Simulation summary

formula, symmetry, case, theory, remark, result, measured
PbZn₂HgS₄, I4̄2m, -, DFT-r2SCAN, -, volume 24.4 Å³/atom, -
spinel cadmium aluminum oxide, -, +4.5% [110]/[001] shear strain, DFT-r2SCAN, -, mean distance to the nearest neighbour 1.957 Å; shortest distance from Al to its first shell of neighbours 1.918 Å; longest distance from Al to its first shell of neighbours 1.963 Å, -
In3Al2PSb4, R3m, -, PET-OMat-S (machine-learned potential), -, bulk modulus 44 GPa, -
Ru2Al3, I4/mmm, -3% biaxial strain in the (110) plane, DFT-HSE06, -, computed band gap 0.00 eV, -
CaNiZnSi₂, I4̄m2, -, DFT-HSE06, -, formation energy -0.44 eV/atom, -
burnt lime (CaO), -, -3% (111) biaxial strain, LDA (VWN), -, computed smallest direct gap 3.734 eV, "unstrained CaO (NaCl type, Fm-3m): smallest direct gap 6.88 eV (single crystal, 2 K, direct gap at X point)"
Sr₂NiCuSb₂, P6̄m2, -2.4% (0001) biaxial strain, DFT (LDA), -, "density of states within about 0.2 eV of the Fermi level 0.378 states/eV per atom; energy relative to the unstrained cell 17.10 meV/atom; mean in-plane stress, positive in tension -4.809 GPa", -
AlLaSn, P6₃/mmc, -, DFT-PBEsol, -, "resistivity times mean free path, ρλ (along c) 71.83 10⁻¹⁶ Ω m²; Poisson's ratio (Hill average) 0.243; longitudinal speed of sound in a polycrystal 4.452 km/s; transverse speed of sound in a polycrystal 2.594 km/s; elastic Debye temperature 290.0 K", -
ordered AgAl₀.₅Ga₀.₅S₂, I4̄, -, DFT-PBEsol, -, mean electronic relative permittivity 6.726; long-wavelength refractive index (mean over directions) 2.594; birefringence (extraordinary less ordinary index) -0.052, -
thallium metaniobate (TlNbO₃), P4mm, -, DFT-PBEsol, doubtful: it relaxed to a cell whose proportions differ from the given one's by over 8%, formation energy -2.16 eV/atom, -
Ca₂Ag, I4/mmm, -, r2SCAN+D4, -, density of states within about 0.2 eV of the Fermi level 0.823 states/eV per atom; mean Fermi velocity 4.671 10⁵ m/s, -
Y₂SbO₂, I4/mmm, -, DFT-PBEsol, without LO-TO splitting, highest zone-center phonon 545 cm-1, -
NbOs₃, Pm3̄m, -, DFT-r2SCAN, -, volume 14.9 Å³/atom, -
Pb2CdSSe2, I4mm, -, LAK, doubtful: it includes the strain energy of another functional's geometry, formation energy -0.69 eV/atom, -
B2 cobalt monosilicide, -, -2.25% (001) biaxial strain, DFT-HSE06, -, computed band gap 0.00 eV, -
TiGeO₄, I4̄m2, -, MACE-MPA-0 (machine-learned potential), -, volume 11.4 Å³/atom, -
BaRh₃B₂, P6/mmm, -, PBEsol+DMFT, -, largest lasting moment of a d shell in the paramagnet 0.009 μB; largest instantaneous moment of a d shell 1.186 μB; mass enhancement of the quasiparticles 1.066, -
ordered Ga₀.₅Al₀.₅BAsP, Pm, -, DFT-r2SCAN, -, volume 17.0 Å³/atom, -
Cs2NaZnF6, Fm-3m, at 8 GPa, HSEsol, -, computed band gap 0.00 eV, -
PbSn₅Se₆, C2/m, -, r2SCAN+rVV10, -, volume 27.1 Å³/atom, -
Lu4CS2, Cmmm, -, SevenNet-l3i5 (machine-learned potential), -, lowest optical phonon at the zone centre (negative if imaginary) 72.66 cm⁻¹, -
Sc₄Sb₃S, Cmmm, -, MACE-MPA-0 (machine-learned potential), -, bulk modulus 64 GPa, -
cobaltous oxide (CoO), P4₂/mmc, at the lattice parameters of CrO, PBEsol+SOC, -, magnetic moment 0.53 μB/atom, -
palladium (Pd), -, -, PBEsol+DMFT, -, largest lasting moment of a d shell in the paramagnet 0.132 μB; largest instantaneous moment of a d shell 0.735 μB; mass enhancement of the quasiparticles 1.289, -